Simulation summary

Cs3NaS2 (Ibam); AMSET without the carriers' screening of phonons (r2SCAN's bands fitted to HSE06's, with spin-orbit coupling); fraction of electron scattering due to polar phonons in the pure crystal at 600 K: 97 %; AMSET n-type PF_best/PF_worst at 600 K and the optimal doping for the best axis: 1.3; maximum n-type power factor along the best axis at 600 K (AMSET): 1.6 μW/(cm K²); n-type electrical conductivity from AMSET at a carrier density of 10¹⁹ cm⁻³ and T = 600 K: 15 S/cm; electron mobility at n = 10¹⁹ cm⁻³ and 600 K (AMSET): 9 cm2/V·s
chalcopyrite LiGaTe2 (I-42d); AMSET without the carriers' screening of phonons (r2SCAN's bands fitted to HSE06's, with spin-orbit coupling); fraction of electron scattering due to polar phonons in the pure crystal at 600 K: 89 %; AMSET n-type PF_best/PF_worst at 600 K and the optimal doping for the best axis: 1.7; maximum n-type power factor along the best axis at 600 K (AMSET): 17.6 μW/(cm K²); n-type electrical conductivity from AMSET at a carrier density of 10¹⁹ cm⁻³ and T = 600 K: 18 S/cm; electron mobility at n = 10¹⁹ cm⁻³ and 600 K (AMSET): 11 cm2/V·s
Ag2MgSiSe3S (Cm); AMSET without the carriers' screening of phonons (r2SCAN's bands fitted to HSE06's, with spin-orbit coupling); fraction of electron scattering due to polar phonons in the pure crystal at 600 K: 94 %; AMSET n-type PF_best/PF_worst at 600 K and the optimal doping for the best axis: 1.1; maximum n-type power factor along the best axis at 600 K (AMSET): 4.5 μW/(cm K²); n-type electrical conductivity from AMSET at a carrier density of 10¹⁹ cm⁻³ and T = 600 K: 106 S/cm; electron mobility at n = 10¹⁹ cm⁻³ and 600 K (AMSET): 66 cm2/V·s
Ba5In4Te4S7 (Imm2); AMSET without the carriers' screening of phonons (r2SCAN's bands fitted to HSE06's, with spin-orbit coupling); fraction of electron scattering due to polar phonons in the pure crystal at 600 K: 97 %; AMSET n-type PF_best/PF_worst at 600 K and the optimal doping for the best axis: 126.8; maximum n-type power factor along the best axis at 600 K (AMSET): 6.0 μW/(cm K²); n-type electrical conductivity from AMSET at a carrier density of 10¹⁹ cm⁻³ and T = 600 K: 43 S/cm; electron mobility at n = 10¹⁹ cm⁻³ and 600 K (AMSET): 27 cm2/V·s
LaF3 (lanthanum trifluoride) (P63/mmc); AMSET without the carriers' screening of phonons (r2SCAN's bands fitted to HSE06's, with spin-orbit coupling); fraction of electron scattering due to polar phonons in the pure crystal at 600 K: 86 %; AMSET n-type PF_best/PF_worst at 600 K and the optimal doping for the best axis: 1.9; maximum n-type power factor along the best axis at 600 K (AMSET): 0.4 μW/(cm K²); n-type electrical conductivity from AMSET at a carrier density of 10¹⁹ cm⁻³ and T = 600 K: 0.00 S/cm; electron mobility at n = 10¹⁹ cm⁻³ and 600 K (AMSET): 0.0 cm2/V·s
chalcopyrite BeGeP2; AMSET without the carriers' screening of phonons (r2SCAN's bands fitted to HSE06's, with spin-orbit coupling); fraction of electron scattering due to polar phonons in the pure crystal at 600 K: 94 %; AMSET n-type PF_best/PF_worst at 600 K and the optimal doping for the best axis: 1.3; maximum n-type power factor along the best axis at 600 K (AMSET): 42.8 μW/(cm K²); n-type electrical conductivity from AMSET at a carrier density of 10¹⁹ cm⁻³ and T = 600 K: 132 S/cm; electron mobility at n = 10¹⁹ cm⁻³ and 600 K (AMSET): 82 cm2/V·s
Ca4PBr5 (C2/m); AMSET without the carriers' screening of phonons (r2SCAN's bands fitted to HSE06's, with spin-orbit coupling); fraction of electron scattering due to polar phonons in the pure crystal at 600 K: 97 %; AMSET n-type PF_best/PF_worst at 600 K and the optimal doping for the best axis: 3.1; maximum n-type power factor along the best axis at 600 K (AMSET): 6.6 μW/(cm K²); n-type electrical conductivity from AMSET at a carrier density of 10¹⁹ cm⁻³ and T = 600 K: 9 S/cm; electron mobility at n = 10¹⁹ cm⁻³ and 600 K (AMSET): 5 cm2/V·s
epsilon-indium(II) selenide; AMSET without the carriers' screening of phonons (r2SCAN's bands fitted to HSE06's, with spin-orbit coupling); fraction of electron scattering due to polar phonons in the pure crystal at 600 K: 95 %; AMSET n-type PF_best/PF_worst at 600 K and the optimal doping for the best axis: 1.1; maximum n-type power factor along the best axis at 600 K (AMSET): 5.8 μW/(cm K²); n-type electrical conductivity from AMSET at a carrier density of 10¹⁹ cm⁻³ and T = 600 K: 237 S/cm; electron mobility at n = 10¹⁹ cm⁻³ and 600 K (AMSET): 148 cm2/V·s
In3AsSe6 (P-1); AMSET without the carriers' screening of phonons (r2SCAN's bands fitted to HSE06's, with spin-orbit coupling); fraction of electron scattering due to polar phonons in the pure crystal at 600 K: 98 %; AMSET n-type PF_best/PF_worst at 600 K and the optimal doping for the best axis: 2.5; maximum n-type power factor along the best axis at 600 K (AMSET): 10.2 μW/(cm K²); n-type electrical conductivity from AMSET at a carrier density of 10¹⁹ cm⁻³ and T = 600 K: 48 S/cm; electron mobility at n = 10¹⁹ cm⁻³ and 600 K (AMSET): 30 cm2/V·s
CuBeGaSe3 (Cm); AMSET without the carriers' screening of phonons (r2SCAN's bands fitted to HSE06's, with spin-orbit coupling); fraction of electron scattering due to polar phonons in the pure crystal at 600 K: 91 %; AMSET n-type PF_best/PF_worst at 600 K and the optimal doping for the best axis: 4.5; maximum n-type power factor along the best axis at 600 K (AMSET): 20.3 μW/(cm K²); n-type electrical conductivity from AMSET at a carrier density of 10¹⁹ cm⁻³ and T = 600 K: 158 S/cm; electron mobility at n = 10¹⁹ cm⁻³ and 600 K (AMSET): 99 cm2/V·s
BiSb3Se6 (P21/m); AMSET without the carriers' screening of phonons (r2SCAN's bands fitted to HSE06's, with spin-orbit coupling); fraction of electron scattering due to polar phonons in the pure crystal at 600 K: 93 %; AMSET n-type PF_best/PF_worst at 600 K and the optimal doping for the best axis: 12.1; maximum n-type power factor along the best axis at 600 K (AMSET): 10.2 μW/(cm K²); n-type electrical conductivity from AMSET at a carrier density of 10¹⁹ cm⁻³ and T = 600 K: 31 S/cm; electron mobility at n = 10¹⁹ cm⁻³ and 600 K (AMSET): 19 cm2/V·s
ZnPtO3 (R-3); AMSET without the carriers' screening of phonons (r2SCAN's bands fitted to HSE06's, with spin-orbit coupling); fraction of electron scattering due to polar phonons in the pure crystal at 600 K: 90 %; AMSET n-type PF_best/PF_worst at 600 K and the optimal doping for the best axis: 1.3; maximum n-type power factor along the best axis at 600 K (AMSET): 11.2 μW/(cm K²); n-type electrical conductivity from AMSET at a carrier density of 10¹⁹ cm⁻³ and T = 600 K: 6 S/cm; electron mobility at n = 10¹⁹ cm⁻³ and 600 K (AMSET): 4 cm2/V·s
SrBi2Se4 (R-3m); AMSET without the carriers' screening of phonons (r2SCAN's bands fitted to HSE06's, with spin-orbit coupling); fraction of electron scattering due to polar phonons in the pure crystal at 600 K: 98 %; AMSET n-type PF_best/PF_worst at 600 K and the optimal doping for the best axis: 5.3; maximum n-type power factor along the best axis at 600 K (AMSET): 3.4 μW/(cm K²); n-type electrical conductivity from AMSET at a carrier density of 10¹⁹ cm⁻³ and T = 600 K: 82 S/cm; electron mobility at n = 10¹⁹ cm⁻³ and 600 K (AMSET): 51 cm2/V·s
Ba2GaGeP (P21/m); AMSET without the carriers' screening of phonons (r2SCAN's bands fitted to HSE06's, with spin-orbit coupling); fraction of electron scattering due to polar phonons in the pure crystal at 600 K: 92 %; AMSET n-type PF_best/PF_worst at 600 K and the optimal doping for the best axis: 4.5; maximum n-type power factor along the best axis at 600 K (AMSET): 32.5 μW/(cm K²); n-type electrical conductivity from AMSET at a carrier density of 10¹⁹ cm⁻³ and T = 600 K: 39 S/cm; electron mobility at n = 10¹⁹ cm⁻³ and 600 K (AMSET): 24 cm2/V·s
Zn2Sn2Sb3P (C2), temperature: 600, carriers: electrons, doping: 19; r2SCAN meta-GGA; fraction of electron scattering due to polar phonons in the pure crystal at 600 K: 77 %; polar optical phonon scattering rate of electrons in the pure crystal at 600 K: 10.7 per ps; electron deformation potential: 4.8 eV; high-frequency dielectric constant used as input to AMSET: 15.9
Sr2ZnS3 (Pnma); AMSET without the carriers' screening of phonons (r2SCAN's bands fitted to HSE06's, with spin-orbit coupling); fraction of electron scattering due to polar phonons in the pure crystal at 600 K: 99 %; AMSET n-type PF_best/PF_worst at 600 K and the optimal doping for the best axis: 13.9; maximum n-type power factor along the best axis at 600 K (AMSET): 5.9 μW/(cm K²); n-type electrical conductivity from AMSET at a carrier density of 10¹⁹ cm⁻³ and T = 600 K: 17 S/cm; electron mobility at n = 10¹⁹ cm⁻³ and 600 K (AMSET): 11 cm2/V·s
Cd4TeSe3 (P-43m); AMSET without the carriers' screening of phonons (r2SCAN's bands fitted to HSE06's, with spin-orbit coupling); fraction of electron scattering due to polar phonons in the pure crystal at 600 K: 97 %; AMSET n-type PF_best/PF_worst at 600 K and the optimal doping for the best axis: 1.0; maximum n-type power factor along the best axis at 600 K (AMSET): 3.9 μW/(cm K²); n-type electrical conductivity from AMSET at a carrier density of 10¹⁹ cm⁻³ and T = 600 K: 216 S/cm; electron mobility at n = 10¹⁹ cm⁻³ and 600 K (AMSET): 135 cm2/V·s
InAlSb2 (P-4m2), temperature: 600, carriers: electrons, doping: 19; r2SCAN meta-GGA; fraction of electron scattering due to polar phonons in the pure crystal at 600 K: 75 %; polar optical phonon scattering rate of electrons in the pure crystal at 600 K: 18.8 per ps; n-type electrical conductivity from AMSET at a carrier density of 10¹⁹ cm⁻³ and T = 600 K: 376 S/cm; electron deformation potential: 7.0 eV; high-frequency dielectric constant used as input to AMSET: 12.0
YSb3S6 (P21/m); AMSET without the carriers' screening of phonons (r2SCAN's bands fitted to HSE06's, with spin-orbit coupling); fraction of electron scattering due to polar phonons in the pure crystal at 600 K: 98 %; AMSET n-type PF_best/PF_worst at 600 K and the optimal doping for the best axis: 13.3; maximum n-type power factor along the best axis at 600 K (AMSET): 6.1 μW/(cm K²); n-type electrical conductivity from AMSET at a carrier density of 10¹⁹ cm⁻³ and T = 600 K: 13 S/cm; electron mobility at n = 10¹⁹ cm⁻³ and 600 K (AMSET): 8 cm2/V·s
Cu2MgSiSe4 (Pmn21); AMSET without the carriers' screening of phonons (r2SCAN's bands fitted to HSE06's, with spin-orbit coupling); fraction of electron scattering due to polar phonons in the pure crystal at 600 K: 93 %; AMSET n-type PF_best/PF_worst at 600 K and the optimal doping for the best axis: 1.3; maximum n-type power factor along the best axis at 600 K (AMSET): 6.6 μW/(cm K²); n-type electrical conductivity from AMSET at a carrier density of 10¹⁹ cm⁻³ and T = 600 K: 175 S/cm; electron mobility at n = 10¹⁹ cm⁻³ and 600 K (AMSET): 109 cm2/V·s
Sc2SeS2 (Immm); AMSET without the carriers' screening of phonons (r2SCAN's bands fitted to HSE06's, with spin-orbit coupling); fraction of electron scattering due to polar phonons in the pure crystal at 600 K: 97 %; AMSET n-type PF_best/PF_worst at 600 K and the optimal doping for the best axis: 1.6; maximum n-type power factor along the best axis at 600 K (AMSET): 19.8 μW/(cm K²); n-type electrical conductivity from AMSET at a carrier density of 10¹⁹ cm⁻³ and T = 600 K: 27 S/cm; electron mobility at n = 10¹⁹ cm⁻³ and 600 K (AMSET): 17 cm2/V·s
arsenopyrite-type FeAsTe; AMSET without the carriers' screening of phonons (r2SCAN's bands fitted to HSE06's, with spin-orbit coupling); fraction of electron scattering due to polar phonons in the pure crystal at 600 K: 80 %; AMSET n-type PF_best/PF_worst at 600 K and the optimal doping for the best axis: 4.4; maximum n-type power factor along the best axis at 600 K (AMSET): 141.8 μW/(cm K²); n-type electrical conductivity from AMSET at a carrier density of 10¹⁹ cm⁻³ and T = 600 K: 22 S/cm; electron mobility at n = 10¹⁹ cm⁻³ and 600 K (AMSET): 14 cm2/V·s
caesium silver bismuth chloride double perovskite; AMSET without the carriers' screening of phonons (r2SCAN's bands fitted to HSE06's, with spin-orbit coupling); fraction of electron scattering due to polar phonons in the pure crystal at 600 K: 94 %; AMSET n-type PF_best/PF_worst at 600 K and the optimal doping for the best axis: 1.0; maximum n-type power factor along the best axis at 600 K (AMSET): 2.1 μW/(cm K²); n-type electrical conductivity from AMSET at a carrier density of 10¹⁹ cm⁻³ and T = 600 K: 3 S/cm; electron mobility at n = 10¹⁹ cm⁻³ and 600 K (AMSET): 2 cm2/V·s
Cd2ZnSe3 (Imm2); AMSET without the carriers' screening of phonons (r2SCAN's bands fitted to HSE06's, with spin-orbit coupling); fraction of electron scattering due to polar phonons in the pure crystal at 600 K: 97 %; AMSET n-type PF_best/PF_worst at 600 K and the optimal doping for the best axis: 1.0; maximum n-type power factor along the best axis at 600 K (AMSET): 4.1 μW/(cm K²); n-type electrical conductivity from AMSET at a carrier density of 10¹⁹ cm⁻³ and T = 600 K: 192 S/cm; electron mobility at n = 10¹⁹ cm⁻³ and 600 K (AMSET): 120 cm2/V·s
BaP4Te2 (Pnma); AMSET without the carriers' screening of phonons (r2SCAN's bands fitted to HSE06's, with spin-orbit coupling); fraction of electron scattering due to polar phonons in the pure crystal at 600 K: 96 %; AMSET n-type PF_best/PF_worst at 600 K and the optimal doping for the best axis: 2.8; maximum n-type power factor along the best axis at 600 K (AMSET): 5.7 μW/(cm K²); n-type electrical conductivity from AMSET at a carrier density of 10¹⁹ cm⁻³ and T = 600 K: 20 S/cm; electron mobility at n = 10¹⁹ cm⁻³ and 600 K (AMSET): 13 cm2/V·s
Na2AgSb (Cmcm); AMSET without the carriers' screening of phonons (r2SCAN's bands fitted to HSE06's, with spin-orbit coupling); fraction of electron scattering due to polar phonons in the pure crystal at 600 K: 95 %; AMSET n-type PF_best/PF_worst at 600 K and the optimal doping for the best axis: 2.9; maximum n-type power factor along the best axis at 600 K (AMSET): 29.9 μW/(cm K²); n-type electrical conductivity from AMSET at a carrier density of 10¹⁹ cm⁻³ and T = 600 K: 50 S/cm; electron mobility at n = 10¹⁹ cm⁻³ and 600 K (AMSET): 31 cm2/V·s
orthorhombic germanium(II) sulfide (Pnma); AMSET without the carriers' screening of phonons (r2SCAN's bands fitted to HSE06's, with spin-orbit coupling); fraction of electron scattering due to polar phonons in the pure crystal at 600 K: 79 %; AMSET n-type PF_best/PF_worst at 600 K and the optimal doping for the best axis: 2.2; maximum n-type power factor along the best axis at 600 K (AMSET): 43.4 μW/(cm K²); n-type electrical conductivity from AMSET at a carrier density of 10¹⁹ cm⁻³ and T = 600 K: 46 S/cm; electron mobility at n = 10¹⁹ cm⁻³ and 600 K (AMSET): 29 cm2/V·s
strontianite (strontium carbonate) (Pnma); AMSET without the carriers' screening of phonons (r2SCAN's bands fitted to HSE06's, with spin-orbit coupling); fraction of electron scattering due to polar phonons in the pure crystal at 600 K: 99 %; AMSET n-type PF_best/PF_worst at 600 K and the optimal doping for the best axis: 1.2; maximum n-type power factor along the best axis at 600 K (AMSET): 1.1 μW/(cm K²); n-type electrical conductivity from AMSET at a carrier density of 10¹⁹ cm⁻³ and T = 600 K: 3 S/cm; electron mobility at n = 10¹⁹ cm⁻³ and 600 K (AMSET): 2 cm2/V·s
Ag2Ga2SeS3 (C2); AMSET without the carriers' screening of phonons (r2SCAN's bands fitted to HSE06's, with spin-orbit coupling); fraction of electron scattering due to polar phonons in the pure crystal at 600 K: 90 %; AMSET n-type PF_best/PF_worst at 600 K and the optimal doping for the best axis: 1.1; maximum n-type power factor along the best axis at 600 K (AMSET): 4.7 μW/(cm K²); n-type electrical conductivity from AMSET at a carrier density of 10¹⁹ cm⁻³ and T = 600 K: 130 S/cm; electron mobility at n = 10¹⁹ cm⁻³ and 600 K (AMSET): 81 cm2/V·s
Mg2HgTe3 (Cc); AMSET without the carriers' screening of phonons (r2SCAN's bands fitted to HSE06's, with spin-orbit coupling); fraction of electron scattering due to polar phonons in the pure crystal at 600 K: 97 %; AMSET n-type PF_best/PF_worst at 600 K and the optimal doping for the best axis: 1.2; maximum n-type power factor along the best axis at 600 K (AMSET): 3.3 μW/(cm K²); n-type electrical conductivity from AMSET at a carrier density of 10¹⁹ cm⁻³ and T = 600 K: 96 S/cm; electron mobility at n = 10¹⁹ cm⁻³ and 600 K (AMSET): 60 cm2/V·s
NaInS2 (R-3m); AMSET without the carriers' screening of phonons (r2SCAN's bands fitted to HSE06's, with spin-orbit coupling); fraction of electron scattering due to polar phonons in the pure crystal at 600 K: 96 %; AMSET n-type PF_best/PF_worst at 600 K and the optimal doping for the best axis: 1.9; maximum n-type power factor along the best axis at 600 K (AMSET): 8.8 μW/(cm K²); n-type electrical conductivity from AMSET at a carrier density of 10¹⁹ cm⁻³ and T = 600 K: 23 S/cm; electron mobility at n = 10¹⁹ cm⁻³ and 600 K (AMSET): 14 cm2/V·s
CaMgS2 (R-3m); AMSET without the carriers' screening of phonons (r2SCAN's bands fitted to HSE06's, with spin-orbit coupling); fraction of electron scattering due to polar phonons in the pure crystal at 600 K: 98 %; AMSET n-type PF_best/PF_worst at 600 K and the optimal doping for the best axis: 1.1; maximum n-type power factor along the best axis at 600 K (AMSET): 8.4 μW/(cm K²); n-type electrical conductivity from AMSET at a carrier density of 10¹⁹ cm⁻³ and T = 600 K: 22 S/cm; electron mobility at n = 10¹⁹ cm⁻³ and 600 K (AMSET): 13 cm2/V·s